Simulation summary

At the r2SCAN+rVV10 level, orthorhombic KTlCdGeTe<sub>4</sub> (I222) shows a Pugh ratio (K/G) of 1.78, a longitudinal elastic wave velocity (v<sub>l</sub>) of 2.67 km/s, a shear wave velocity of 1.51 km/s, a mean sound speed of 1.68 km/s, a Θ<sub>D</sub> of 158 K and a κ<sub>ph</sub>,min of 0.31 W/m-K. At the r2SCAN+U level, orthorhombic Na<sub>2</sub>CaMoF<sub>8</sub> (Pmmm) shows a DOS effective mass m<sub>d</sub>* of the conduction band of 3.7 m0, an effective conduction band density of states (300 K) of 1.8e+20 per cm³, a splitting between the lowest CB and the next like-spin CB of 1.39 eV, an energy distance to the bottom of the conduction band of opposite spin of 0.93 eV, a hole effective mass m<sub>h</sub>* of 6.9 m0 and a m*<sub>DOS</sub>,h of 4.6 m0.